Calculated properties

Cu at the Σ13 (314̄0)[0001] symmetric tilt grain boundary in hcp Ru, substitutional at a Ru site 2.5 Å from the GB plane, one solute per 0.83 nm² / DFT-r2SCAN (remark: this method missed its lab check) / segregation energy ΔE_seg from a bulk Ru substitutional site (negative if bound) -0.25 eV